- La3Si2O8Cl in C2/c: r²SCAN + spin-orbit coupling spin-orbit-induced spin splitting in the valence band 0.00 meV, VB spin-splitting coefficient α 0.00 eV Å, CB spin splitting 0.00 meV, spin-splitting strength α in the conduction band 0.00 eV Å
- PtBrCl3 in Cc: r²SCAN + spin-orbit coupling spin-orbit-induced spin splitting in the valence band 49 meV, VB spin-splitting coefficient α 0.13 eV Å, CB spin splitting 12 meV